Q: What does r²SCAN+rVV10//rev-vdW-DF2 give for the reaction MoO(NH2)Cl3* → MoOCl3* + NH2* on Mo/N-terminated β-Mo2N(001) (remark: the same calculation in rev-vdW-DF2 missed its lab check)?
A: The activation barrier relative to the adsorbed reactant is 0.91 eV.

Q: What does ωB97M-V/SMD//B3LYP-D4 give for aqueous-phase scission of the silicon–oxygen bond in Si(OSiH3)2(OCH3)-OSiH3 (a molecular model for SiO2) by the HF2⁻ ion (3 additional explicit water molecules, 1 M etchant, associative mechanism) (remark: this method missed its lab check)?
A: The G(reactant complex) − G(separated reactants) at 25 °C is 28.2 kJ mol⁻¹, the ΔG_TS1 relative to the sum of the isolated reactants (Si–F bond making, T = 25 °C) is 49.3 kJ mol⁻¹, the Gibbs free energy of the intermediate (adduct) relative to the separated reactants at 25 °C is 24.3 kJ mol⁻¹, the free energy of the second transition state (Si–O bond breaking and hydrogen transfer) with respect to the isolated reactants at 25 °C is 55.8 kJ mol⁻¹ and the ΔG of the product complex vs. separated reactants (25 °C) is 9.1 kJ mol⁻¹.

Task: estimate the B2GP-PLYP-D3(BJ)//ωB97X-D3(BJ) result for electron-impact dissociative attachment of PtCl4 gas forming PtCl3 and Cl⁻ (remark: not checked against measurements).
Answer: thermodynamic energy threshold E_thr at 0 K -1.57 eV

Q: What does r²SCAN + Landauer transport give for the Σ75 (7-51)[11-2] symmetric tilt grain boundary in CsCl-type RuAl (remark: this method missed its lab check on pure metals' clean boundaries)?
A: The specific resistance is 1.10 fΩ m², the electron reflection coefficient R (mean) is 59.9 % and the area-normalised Landauer conductance, G/A is 0.5451 ×10¹⁵ S/m².

Q: What does scalar-relativistic MP2 give for the Fe–Nb pair (neutral atoms, isolated) (most stable electronic state found, E = 0 for the dissociated atoms) (remark: not checked against measurements)?
A: The energy relative to the separated atoms at R = 0.7 Å is 524.7 eV, the energy relative to the separated atoms at R = 0.8 Å is 286.5 eV, the energy relative to the separated atoms at R = 0.9 Å is 160.3 eV and the energy relative to the separated atoms at R = 1 Å is 90.19 eV.

Task: estimate the RPBE//rev-vdW-DF2 result for Br loss from SiBr2* to give SiBr* and Br* on the Si-terminated (111) facet of C54-type TiSi2 already carrying 17.6 Si adatoms per nm² (in-plane cell area 1.36 nm²) (remark: not checked against measurements; the surface itself rearranges; the layer rearranges into a lower form than its reference; the layer has a lower arrangement that the search missed; the search may have missed a lower arrangement of the layer).
Answer: reaction energy with each species adsorbed separately -0.16 eV

Task: estimate the HSE06 on r²SCAN+rVV10 geometries result for Sr-doped polar orthorhombic ZrO2 (Pca2₁) with Sr on 3.12% of cation sites and charge-compensating vacancies on 1.56% of O sites (zero stress, single Zr31SrO63 SQS, lowest-energy unconstrained switching path found, 32 f.u. reversed) (remark: the saddle is unconfirmed).
Answer: theoretical energy gap (at the transition state) 5.52 eV

Q: What does LAK on r²SCAN geometries give for an In atom (bonded to 3 O and 1 H; to 4 O without the defect; 1.96 Å from the defect) at an O vacancy holding one H (charge -1; as H on metal; the missing O was bonded to 2 In and 1 Ga; nearest metals Ga at 1.9 Å, In at 2.0 Å, In at 3.1 Å, Zn at 3.1 Å and In at 3.8 Å) in underdense amorphous InGaZnO4 of density 4.75 g/cm³ (remark: such values missed their lab check, which had only other elements; a learned potential made the glass; it may ionize in a larger cell; metals trap two of the electrons, and in HSE06 such forms are almost never as stable as charge +1)?
A: The indium-115 quadrupolar coupling C_Q is 320 MHz.

Q: What does RPBE//r²SCAN+rVV10 give for the etch step *WCl5 + *Cl → WCl6(g) (the W is an adatom, and takes Cl from the terrace) on Cl-covered W(110) (0.9 Cl atoms per nm² on the terrace) (surface area of 1.13 nm² per cell) (remark: not checked against measurements)?
A: The product desorption energy from the most stable adsorption geometry found is 1.52 eV.

Task: estimate the r²SCAN+rVV10 result for wurtzite AlN with Gd on 8.33% of the cation sites ((0001) film at +1% biaxial strain, one quasi-random Al44Gd4N48 cell).
Answer: mean Born effective charge of Al, ⊥ c 2.57 e, mean Z*_33 of Al (3 ∥ c) 2.72 e, mean Born effective charge of Gd, ⊥ c 3.16 e, mean Z*_33 of Gd (3 ∥ c) 3.38 e, mean Born effective charge of N, ⊥ c -2.62 e and mean Z*_33 of N (3 ∥ c) -2.78 e

Task: estimate the r²SCAN+rVV10 result for polar orthorhombic (Pca21) Hf0.5Zr0.5O2 with Y on 12.5% of the cation sites and compensating vacancies on 3.12% of the O sites (stress-free, one quasi-random Hf14Zr14Y4O62 cell, single domain, axis 1 the long one and 3 along the polarization as counted from fluorite) (remark: not checked against measurements; functionals disagree widely).
Answer: piezo coefficient d33 -1.2 pm/V and effective thin-film piezoelectric constant d33,f, clamped in plane, along c -1.68 pm/V

Q: What does r²SCAN+rVV10 give for the reaction B-N + HF → B-F + H-N of one molecule with one B-N bond in amorphous SiBCN network in which 8% of the atoms are hydrogen (simulation cell Si28B24N54C8H10) (at one 1.45 Å bond picked for a low transition state and for a low product, with the attacked B bonded to 3 N, and the leaving N to 1 H and 2 B at angles of 104° and 118° to the bond, with the molecule beside it, before it reacts) (remark: the glass is a bond-switching model)?
A: The r(B_attacked–N_leaving) is 1.45 Å, the r(B_attacked–F_molecule) is 2.66 Å, the F(molecule)–H(transferred) distance is 0.98 Å and the N···H distance (leaving atom to transferred atom) is 2.41 Å.

Q: What does HSE06 at r²SCAN's lattice give for a H interstitial defect in rutile SnO2 in P4_2/mnm (charge +1, Cs symmetry, local vibrational mode: the highest of 3, mainly a stretch of O-H) (remark: rough, as the stretch pulls hard on its neighbours)?
A: The vibrational frequency in the harmonic approximation is 3463 cm⁻¹.

Task: estimate the PBE0-D3(BJ)//ωB97X-D3(BJ) result for gaseous ZrCl(OMe)2 (name: chlorodimethoxozirconium) (remark: not checked against measurements).
Answer: vertical ionization energy 6.70 eV, adiabatic ionisation potential (AIP) 6.46 eV, vertical electron affinity EA_v 0.40 eV, adiabatic electron affinity 0.47 eV and negative-ion vertical detachment energy 0.48 eV

Q: What does r²SCAN+rVV10 give for a wurtzite GaN (0001) slab model (space group P63mc, 10 cation layers, no substrate) (2×2 lateral supercell (A = 35 Å²), F⁻ anions added on the positive polar face and H⁺ cations on the negative one, 3 per face) (remark: not checked against measurements)?
A: The ⟨M–F⟩ bond length of 2-coordinated F at the positive polar (P⁺) termination is 2.09 Å, the average Bader charge of F_2c on the P+ surface is -0.77 e, the ⟨M–N⟩ bond length of 4-coordinated N at the positive polar (P⁺) termination is 1.95 Å and the average Bader charge of N_4c on the P+ surface is -1.58 e.

Task: estimate the scalar-relativistic Hartree-Fock result for an isolated pair of neutral La and Hg atoms (lowest electronic state found, classical scattering by the repulsive part of the potential, by centre-of-mass energy) (remark: not checked against measurements).
Answer: diffusion cross-section Q⁽¹⁾ at E = 100 eV 6.13 Å², diffusion cross-section Q⁽¹⁾ at E = 300 eV 3.97 Å², diffusion cross-section Q⁽¹⁾ at E = 1000 eV 2.34 Å² and diffusion cross-section Q⁽¹⁾ at E = 3000 eV 1.31 Å²